Calculated properties

Within DFT (r2SCAN), the hafnium iron cobalt nitride Hf3FeCo2N (space group F-43m) is found to have a largest local moment of 2.64 μB, a saturation magnetisation μ_0M_s of 0.57 T, an absolute DOS spin polarization at EF of 6 % and a FM stabilisation energy against the most favourable competing order of 58 meV per magnetic atom.
Within DFT (r2SCAN), the aluminum chromium titanium nitride AlCr2TiN4 (space group P3m1) (remark: the magnetic order is undecided) is found to have a largest local moment of 2.50 μB and a FM stabilisation energy against the most favourable competing order of -52 meV per magnetic atom.
Within DFT (r2SCAN), the nickel iron oxide Ni7Fe10O24 (space group P-1) is found to have a largest local moment of 3.75 μB, a saturation magnetisation μ_0M_s of 0.00 T, an absolute DOS spin polarization at EF of 98 % and a FM stabilisation energy against the most favourable competing order of -256 meV per magnetic atom.
the titanium iridium oxide TiIr2O7 (space group C2/m) was studied in r2SCAN+rVV10, where its largest local moment equals 0.73 μB, its saturation magnetisation μ_0M_s equals 0.00 T, its absolute DOS spin polarization at EF equals 0.00 % and its FM stabilisation energy against the most favourable competing order equals -38 meV per magnetic atom.
the copper vanadium oxide CuV4O11 (space group Cm) was studied in r2SCAN+U (remark: the magnetic order is undecided), where its largest local moment equals 0.72 μB, its saturation magnetisation μ_0M_s equals 0.06 T and its FM stabilisation energy against the most favourable competing order equals 0.0 meV per magnetic atom.
Within r2SCAN+U+rVV10, CuFeO(OH)F2 (space group P1) is found to have a largest local moment of 3.95 μB, a saturation magnetisation μ_0M_s of 0.00 T and a FM stabilisation energy against the most favourable competing order of -66 meV per magnetic atom.
Cu2NbO4F (space group C2) was studied in DFT (r2SCAN), where its largest local moment equals 0.63 μB, its saturation magnetisation μ_0M_s equals 0.00 T and its FM stabilisation energy against the most favourable competing order equals -34 meV per magnetic atom.
AgFeO(SeO3) (space group Pbca) was studied in r2SCAN+U+rVV10, where its largest local moment equals 3.88 μB, its saturation magnetisation μ_0M_s equals 0.00 T and its FM stabilisation energy against the most favourable competing order equals -151 meV per magnetic atom.
Within DFT (PBEsol), Fe3Ni3C (space group Pbcm) is found to have a largest local moment of 2.53 μB, a saturation magnetisation μ_0M_s of 0.00 T, an absolute DOS spin polarization at EF of 0.00 % and a FM stabilisation energy against the most favourable competing order of -6 meV per magnetic atom.
Within DFT (PBEsol), the scandium iron germanide ScFe2Ge (space group P63/mmc) is found to have a largest local moment of 1.67 μB, a saturation magnetisation μ_0M_s of 0.60 T, an absolute DOS spin polarization at EF of 31 % and a FM stabilisation energy against the most favourable competing order of 27 meV per magnetic atom.
the beryllium vanadium oxide Be4VO5 (space group P3m1) was studied in r2SCAN+U (remark: the magnetic order is undecided), where its largest local moment equals 1.81 μB and its saturation magnetisation μ_0M_s equals 0.00 T.
Within DFT (r2SCAN), Cu2PdGeO5 (space group P2/m) is found to have a largest local moment of 0.57 μB and a FM stabilisation energy against the most favourable competing order of -21 meV per magnetic atom.
Within DFT (r2SCAN), the scandium hafnium silicide Sc2HfSi (space group P42/n) (remark: the magnetic order is undecided) is found to have a largest local moment of 0.06 μB, a saturation magnetisation μ_0M_s of 0.04 T, an absolute DOS spin polarization at EF of 17 % and a FM stabilisation energy against the most favourable competing order of 1 meV per magnetic atom.
the titanium chromium carbide Ti3CrC (space group P21/m) was studied in DFT (r2SCAN), where its largest local moment equals 2.58 μB, its saturation magnetisation μ_0M_s equals 0.00 T and its absolute DOS spin polarization at EF equals 0.00 %.
intermetallic LiFeRh4Ga6 (space group C2/m) was studied in DFT (r2SCAN), where its largest local moment equals 2.42 μB, its saturation magnetisation μ_0M_s equals 0.00 T, its absolute DOS spin polarization at EF equals 0.00 % and its FM stabilisation energy against the most favourable competing order equals -120 meV per magnetic atom.
Within r2SCAN+rVV10, EuNi3N3 (space group C2/c) is found to have a largest local moment of 6.41 μB, a saturation magnetisation μ_0M_s of 0.00 T, an absolute DOS spin polarization at EF of 0.00 % and a FM stabilisation energy against the most favourable competing order of -8 meV per magnetic atom.
the molybdenum silver silicide MoAgSi2 (space group P4mm) was studied in DFT (r2SCAN) (remark: the magnetic order is undecided), where its largest local moment equals 0.30 μB, its saturation magnetisation μ_0M_s equals 0.04 T, its absolute DOS spin polarization at EF equals 45 % and its FM stabilisation energy against the most favourable competing order equals 0.0 meV per magnetic atom.
Ir2Au3 (space group I4/mmm) was studied in DFT (r2SCAN), where its largest local moment equals 0.81 μB, its saturation magnetisation μ_0M_s equals 0.00 T, its absolute DOS spin polarization at EF equals 0.00 % and its FM stabilisation energy against the most favourable competing order equals -4 meV per magnetic atom.
the iron cobalt phosphide Fe2Co12P7 (space group P-6) was studied in DFT (r2SCAN), where its largest local moment equals 3.23 μB, its saturation magnetisation μ_0M_s equals 0.27 T, its absolute DOS spin polarization at EF equals 23 % and its FM stabilisation energy against the most favourable competing order equals -44 meV per magnetic atom.
Within DFT (r2SCAN), the dysprosium manganese silicide Dy2MnSi (space group Pmma) (remark: 4f moments left out) is found to have a largest local moment of 3.56 μB, a saturation magnetisation μ_0M_s of 0.00 T, an absolute DOS spin polarization at EF of 0.00 % and a FM stabilisation energy against the most favourable competing order of -77.5 meV per magnetic atom.
Within DFT (r2SCAN), the gadolinium copper oxide GdCu3O3 (space group R-3c) is found to have a largest local moment of 6.87 μB, a saturation magnetisation μ_0M_s of 0.00 T and a FM stabilisation energy against the most favourable competing order of -1 meV per magnetic atom.
Within DFT (r2SCAN), orthorhombic dimanganese boride (space group Fddd) is found to have a largest local moment of 2.55 μB, a saturation magnetisation μ_0M_s of 0.00 T, an absolute DOS spin polarization at EF of 0.00 % and a FM stabilisation energy against the most favourable competing order of -316 meV per magnetic atom.
V2SiO4 (space group Pmma) was studied in r2SCAN+U, where its largest local moment equals 2.18 μB, its saturation magnetisation μ_0M_s equals 0.00 T and its FM stabilisation energy against the most favourable competing order equals -295 meV per magnetic atom.
Within DFT (r2SCAN), intermetallic Mn2CoZn (space group P4/mmm) is found to have a largest local moment of 3.82 μB, a saturation magnetisation μ_0M_s of 1.87 T, an absolute DOS spin polarization at EF of 27 % and a FM stabilisation energy against the most favourable competing order of 8 meV per magnetic atom.
Within DFT (r2SCAN), LiMg2CoFeS5 (space group C2) is found to have a largest local moment of 3.62 μB, a saturation magnetisation μ_0M_s of 0.11 T and a FM stabilisation energy against the most favourable competing order of -172 meV per magnetic atom.
intermetallic CoCuGa2 (space group Fm-3m) was studied in DFT (r2SCAN), where its largest local moment equals 0.88 μB, its saturation magnetisation μ_0M_s equals 0.00 T, its absolute DOS spin polarization at EF equals 0.00 % and its FM stabilisation energy against the most favourable competing order equals -33 meV per magnetic atom.
Within r2SCAN+U, InAl2TiO6 (space group P1) (remark: the magnetic order is undecided) is found to have a largest local moment of 0.70 μB, a saturation magnetisation μ_0M_s of 0.12 T and a FM stabilisation energy against the most favourable competing order of 0.0 meV per magnetic atom.
Within DFT (r2SCAN), Sc3HfFe2Co2Sn4 (space group Pm) (remark: the magnetic order is undecided) is found to have a largest local moment of 2.65 μB, a saturation magnetisation μ_0M_s of 0.00 T, an absolute DOS spin polarization at EF of 0.00 % and a FM stabilisation energy against the most favourable competing order of -48 meV per magnetic atom.
Within DFT (r2SCAN), the barium chromium telluride BaCr2Te4 (space group Pnma) is found to have a largest local moment of 3.25 μB, a saturation magnetisation μ_0M_s of 0.00 T and a FM stabilisation energy against the most favourable competing order of -3 meV per magnetic atom.
Within DFT (r2SCAN), the barium strontium iron nitride Ba2SrFeN3 (space group P-1) is found to have a largest local moment of 1.52 μB, a saturation magnetisation μ_0M_s of 0.00 T and a FM stabilisation energy against the most favourable competing order of -38 meV per magnetic atom.
the cobalt germanide Co7Ge2 (space group C2/m) was studied in DFT (r2SCAN), where its largest local moment equals 1.86 μB, its saturation magnetisation μ_0M_s equals 1.36 T, its absolute DOS spin polarization at EF equals 63 % and its FM stabilisation energy against the most favourable competing order equals 86 meV per magnetic atom.
Within r2SCAN+U, the nickel aluminum oxide Ni2Al2O5 (space group C2/m) (remark: the magnetic order is undecided) is found to have a largest local moment of 1.72 μB, a saturation magnetisation μ_0M_s of 0.14 T and a FM stabilisation energy against the most favourable competing order of -63 meV per magnetic atom.